RPBE//r2SCAN+rVV10 gives the reaction O-W(NtBu)2(NMe2)* + OH → O-W(NtBu)2(OH)* + NMe2 (ligand's substitution by a radical; following O-H* + W(NtBu)2(NMe2)2 → O-W(NtBu)2(NMe2)* + HNMe2; the grafted W is bonded to one O of the surface) on SiO₂(101) surface (α-cristobalite) bearing 4.9 OH/nm² as single silanols (1.63 nm² surface cell) (remark: not checked against measurements; depends on whether the radical takes a hydrogen bond; the surface has already gained unpaired spins) an activation barrier from the adsorbed state of 0.06 eV and an overall kinetic barrier for reaction and desorption (largest cumulative climb between any state and a later one) of 0.15 eV.
RPBE//r2SCAN+rVV10 predicts that the reaction O-H* + SiH2(NEt2)2 → O-SiH2(NEt2)* + HNEt2 (first ligand exchange) on hydroxylated anatase TiO₂(001) surface with a terminal OH density of 4.7 nm⁻² (1.28 nm² surface cell) (remark: r2SCAN+rVV10 missed its lab check on barriers; a barrierless path may exist; a higher saddle may lie on the way; the saddle covers only a later part of the step) has a ΔE‡ (from the start of the path) of 0.14 eV, an apparent activation energy (TS relative to the separated reactants) of 0.18 eV and an overall kinetic barrier for reaction and desorption (largest cumulative climb between any state and a later one) of 0.18 eV.
HSE06-D3(BJ)//r2SCAN+rVV10 gives the reaction N-Zr(NMe2)3* + NH3 + NH3 → N-Zr(NH2)(NMe2)2* + HNMe2 + NH3 (co-reactant's ligand exchange; following N-H* + Zr(NMe2)4 → N-Zr(NMe2)3* + HNMe2; the grafted Zr is bonded to one NH and one NH2 of the surface) on β-Si₃N₄(0001) with NH₂ at 6.0 × 10¹⁴ cm⁻² and NH at 6.0 × 10¹⁴ cm⁻² (1.50 nm² supercell) (remark: r2SCAN+rVV10 missed its lab check on barriers) an E_a (from the adsorbed state) of 1.02 eV, a ΔE‡ relative to separated reactants of 0.06 eV, a reverse barrier from the adsorbed products of 0.73 eV and an overall kinetic barrier (largest E_later − E_earlier over all pairs of states, counting desorption) of 1.12 eV.
r2SCAN+rVV10 predicts that the etch step (*Ge)2(*GeCl)GeCl + H2O(g) → (*Ge)2GeCl(OH) + *GeHCl (H2O breaking the Ge-Ge dimer bond) on Cl-Ge(100) surface (2×1, 1 Cl on each dimer atom) (1.28 nm² surface cell) (remark: this method missed its lab check on barriers) has an energy barrier from the adsorbed reactants to the transition state of 1.45 eV and an effective activation energy E_a,eff (greatest rise from any state to any later state) of 1.45 eV.
rev-vdW-DF2//r2SCAN+rVV10 predicts that the reaction Te(C2H5)2(g) → TeC2H5* + C2H5* (dissociative adsorption; TeC2H5 goes to the In atom and C2H5 to the As atom) at two bonded surface atoms (bare In and bare As) on InAs(110) clean surface (1.57 nm² surface cell) (remark: r2SCAN+rVV10 missed its lab check on barriers) has an activation barrier from the adsorbed state of 1.68 eV, an apparent activation energy (TS relative to the separated reactants) of 0.48 eV and a ΔE‡_rev of 1.81 eV.
HSE06-D3(BJ)//r2SCAN+rVV10 gives the reaction Cl* + H* → HCl(g) (recombinative desorption) at two neighbouring top atoms (Ge-Cl and Sn-H) on otherwise H-passivated Ge(111) surface (1.25 nm² surface cell) (remark: r2SCAN+rVV10 missed its lab check on barriers; no saddle was found) an activation energy of 2.01 eV.
rev-vdW-DF2//r2SCAN+rVV10 gives the etch step Cl(g) → Cl (on the site's own Si), with the surface's Si-Si and Si-Si (the named bond) parted, and Si-Cl formed (the first reaction of Cl• near the Si-Si back bond of (*Si)2SiCl2; once the site has reacted with 1 Cl2) on Si(111), with one Cl on each top Si atom (1.15 nm² cell) (remark: r2SCAN+rVV10 missed its lab check on barriers; an adsorbed atom starts beneath the surface; another bond may react more easily; includes the strain of a crowded layer; semilocal DFT tends to lower or remove radicals' barriers) an intrinsic activation energy (relative to the adsorbed reactant) of 0.17 eV.
HSE06-D3(BJ)//r2SCAN+rVV10 predicts that the ligand transfer F* + SiHCl(CH3)2 → Cl* + SiHF(CH3)2, which hands Cl to a top Li atom (originally bonded to 5 F) on (100) LiF (1.18 nm² surface cell) (remark: r2SCAN+rVV10 missed its lab check on barriers; the saddle covers only part of the step) has an intrinsic activation energy (relative to the adsorbed reactant) of 0.94 eV, an energy of the transition state relative to the isolated reactants of 0.36 eV and a reverse barrier from the adsorbed products of 0.12 eV.